DFT results

trigonal strontium nickel fluoride Sr2NiF6 (P-3m1) by LDA+U (remark: doubtful) -> mean electron effective mass 4.52 electron masses
tetragonal intermetallic Zr5RhZn4 (P4/mmm) by PET-OMat-S (machine-learned potential) (remark: without LO-TO splitting) -> highest zone-center phonon frequency 200 cm⁻¹
hexagonal intermetallic VCu2 (P6/mmm), (10-10) surface, 14.3 Å film by optB86b-vdW (remark: doubtful: it includes the strain energy of another functional's geometry) -> surface energy 2.6 J/m²
trigonal hafnium zirconium niobium nitride HfZrNb2N4 (P3m1) by HSEsol -> calculated band gap 0.0 eV
tetragonal titanium indium antimonide Ti5In2Sb (I4/mmm), (100) surface, 10.4 Å film by HSE12s -> density of states within about 0.2 eV of the Fermi level 0.645 states/eV per atom
palladium selenide PdSe2, (11-20)-cut slab, about 8 Å thick, with Pt for the outermost Pd by HSE06 -> calculated band gap 0.0 eV
monoclinic zirconium tin selenide ZrSnSe4 (P21/m), 2D slab, 2 layers by r2SCAN+rVV10 -> hole mass (harmonic mean over directions) 0.297 m_e
monoclinic Ti4Pb2O9Cl2 (C2/m) by HSEsol -> calculated band gap 3.2 eV
TiZr2S3Se3, tin incorporated on the zirconium sublattice (next to 3 S and 3 Se) in a sheet, 1 in 6 by r2SCAN -> electron affinity 5.8 eV
tetragonal intermetallic Pd4Ni (I4/mmm), (001) surface, 9.3 Å film by vdW-DF-cx -> work function 5.1 eV
monoclinic SnAuAgBaSe4 (C2) by PBE0 -> calculated band gap 1.9 eV
MgCuAgTiS4 (I-4) by r2SCAN -> density 3.671 g/cm³, mean distance to the nearest neighbour 2.340 Å, lattice constant a 5.581 Å, lattice constant c 10.80 Å, mean distance from Ag to its 4 nearest neighbours 2.539 Å, mean distance from Cu to its 4 nearest neighbours 2.306 Å